Calculated properties

Sc2TaNbO8 (C2) was studied in GGA-PBE, where its mean distance from the Sc site to its 8 nearest neighbours equals 2.263 Å.